DFT (PBEsol) run on Fe at the Ru/TiN coincidence phase boundary, (0001) plane of Ru against the Ti-terminated (111) plane of TiN, one solute atom per 1.01 nm², matched at 16:13 surface cells, rotated by 13.9°, TiN strained by 0.3% and 0.3% (remark: the same calculation in r2SCAN missed its lab check; an idealized interface, with no sites tried inside the TiN; the conductor would break within itself first) finished: Rice-Wang change in the work of separation per solute atom (negative if embrittling) (solute on the Ru fracture surface) = 0.01 eV
DFT (PBEsol) run on B at the coincidence interface of Mo(110) with β-Si3N4(0001), one solute atom per 1.05 nm², matched at 15:2 surface cells, rotated by 19.5°, Si3N4 strained by 3.6% and 1.5% (remark: the same calculation in r2SCAN missed its lab check; an idealized interface, with no sites tried inside the Si3N4; the fracture surfaces are metastable; the parted face has a broken bond, near which the guest sits; includes a transfer of charge that parted faces wouldn't have) finished: Rice-Wang change in the work of separation per solute atom (negative if embrittling) (solute on the Si3N4 fracture surface) = -1.44 eV
DFT (PBEsol) run on Mo at the Rh/TaN coincidence phase boundary, (111) plane of Rh against the N-terminated (0001) plane of WC-type TaN, one solute atom per 1.00 nm², matched at 16:13 surface cells, rotated by 13.9°, TaN strained by 1.5% and 1.5% (remark: the same calculation in r2SCAN missed its lab check; an idealized interface, with no sites tried inside the TaN; the fracture surfaces are metastable) finished: Rice-Wang change in the work of separation per solute atom (negative if embrittling) (solute on the TaN fracture surface) = 0.52 eV
r2SCAN+rVV10 run on Cu-doped Rh(111)/bilayer graphene coincidence interface, one solute atom per 0.81 nm², matched at 13:16 surface cells, rotated by 13.9°, graphene strained by -1.6% and -1.6% (remark: the same calculation in r2SCAN missed its lab check; an idealized interface, with no sites tried inside the graphene; the host has moments that may be an artifact) finished: Rice-Wang change in the work of separation per solute atom (negative if embrittling) (solute on the graphene fracture surface) = 3.53 eV, change in the work of separation per area (solute on the graphene fracture surface) = 0.70 J/m²
DFT (PBEsol) run on Ta solute atom in the Σ7 (321)/[1̄11] symmetric tilt GB in face-centred cubic Cu, one solute atom per 0.96 nm² (remark: only its sign in r2SCAN was checked against measurements) finished: Rice-Wang change in the work of separation per solute atom (negative if embrittling) (solute left where the cleavage finds it) = 1.14 eV
RPBE run on Zr at the Rh(111)/α-quartz SiO₂(0001) coincidence interface with O-terminated SiO₂, one solute atom per 0.81 nm², matched at 13:4 surface cells, rotated by 13.9°, SiO2 strained by -1.5% and -1.5% (remark: the same calculation in r2SCAN missed its lab check; an idealized interface, with no sites tried inside the SiO2; the fracture surfaces are metastable; the bare oxygen-rich face may have a lower form) finished: Rice-Wang change in the work of separation per solute atom (negative if embrittling) (solute on the Rh fracture surface) = 3.11 eV
RPBE run on silicon on Al sites in the IrAl(110) / Ta-terminated WC-type TaN(0001) coincidence interface, one solute atom per 1.14 nm², matched at 9:16 surface cells, rotated by 5.9°, TaN strained by -0.4% and -4.2% (remark: the same calculation in r2SCAN missed its lab check; an idealized interface, with no sites tried inside the TaN; the conductor would break within itself first) finished: Rice-Wang change in the work of separation per solute atom (negative if embrittling) (solute on the TaN fracture surface) = 2.17 eV
DFT (PBEsol) run on Al substitution for Si at the Si-terminated NiSi₂(111) ∥ N-terminated TiN(111) CSL interface, one solute atom per 0.88 nm², matched at 7:12 surface cells, rotated by 10.9°, TiN strained by -2.8% and -2.8% (remark: the same calculation in r2SCAN missed its lab check; an idealized interface, with no sites tried inside the TiN; the conductor would break within itself first; the fracture surfaces are metastable) finished: Rice-Wang change in the work of separation per solute atom (negative if embrittling) (solute on the TiN fracture surface) = -0.46 eV